1. In₃GaP₄ (P4̄3m): r2SCAN+rVV10 formation energy from the elements -0.38 eV per atom
2. BiSc₃Te₂ (C2/m): r2SCAN+rVV10 density 6.45 g cm⁻³, signed distance to the hull of all other phases (positive above) 51 meV per atom, cohesive energy of the solid 4.52 eV per atom, total DOS at the Fermi energy 0.60 per eV per atom
3. BaPdGe₃ (I4mm): r²SCAN formation energy from the elements -0.58 eV per atom
4. AlTaO₄ (C2/m), start: r²SCAN: GW (G₀W₀@r2SCAN) calculated VBM–CBM gap 6.71 eV
5. Mg8Hg7Zn16SnS32 (P-42m): r2SCANh mean atomic volume 21.9 Å³ per atom
6. cubic perovskite SrSiO₃: r²SCAN formation energy from the elements -2.99 eV per atom [experiment: SrSiO3 (C2/c): formation enthalpy = -1633.9 kJ/mol (298 K)]
7. LiLa2S3 (Pnma): r²SCAN (remark: the magnetic order is undecided) net spin moment 0.09 μB per atom
8. BaCu₂Se₂ (I4/mmm): r²SCAN incompressibility 62 GPa